{"compound": "CaZn2PSb", "space_group": "Pmmm", "method": "PBEsol", "calculated bandgap energy [eV]": 0.0}
{"compound": "tetragonal GeSiO4", "space_group": "I-4, tetragonal", "method": "HSE06@PBE", "calculated bandgap energy [eV]": 6.5}